r2SCAN run on CaMn2O6 (space group C2/m, monoclinic) finished: antiferromagnetic ordering temperature = 206 K, TCW = -45 K, minimum spin-wave velocity = 2.8 km s⁻¹
r2SCAN run on FeNi3Al4 (space group P4/mmm, tetragonal) finished: antiferromagnetic ordering temperature = 224 K, magnetic transition temperature (MFA) = 388 K, TCW = -56 K, total magnon bandwidth W_mag = 261 meV, speed of the fastest magnons = 63 km s⁻¹
r2SCAN run on La2CrN3 (space group Immm) finished: antiferromagnetic ordering temperature = 529 K
r2SCAN run on TiAu4 (space group I4/m, tetragonal) (remark: The state that began with all its spins parallel has moments of quite other sizes, and lies 13 meV per spin above this order in r2SCAN, which is far less than in the model. So its spins don't follow the model, and none of these values can be relied on) finished: antiferromagnetic ordering temperature = 116 K, speed of the fastest magnons = 73 km s⁻¹
r2SCAN run on ZrTi2Bi (space group Cmcm, orthorhombic) (remark: The state that began with all its spins parallel has moments of quite other sizes, and lies 26 meV per spin above this order in r2SCAN, which is far less than in the model. So its spins don't follow the model, and none of these values can be relied on) finished: antiferromagnetic ordering temperature = 179 K, total magnon bandwidth W_mag = 352 meV, minimum spin-wave velocity = 28 km s⁻¹
r2SCAN run on YOs3O9 (space group P21/m, monoclinic) finished: antiferromagnetic ordering temperature = 454 K, magnetic transition temperature (MFA) = 907 K, TCW = -541 K, total magnon bandwidth W_mag = 415 meV, speed of the fastest magnons = 57 km s⁻¹, minimum spin-wave velocity = 18 km s⁻¹
r2SCAN run on Ca2RuIrO6 (space group C2/m) finished: antiferromagnetic ordering temperature = 65 K
r²SCAN+U run on Rb2CaEuSb2 (space group P-4m2, tetragonal) finished: antiferromagnetic ordering temperature = 13 K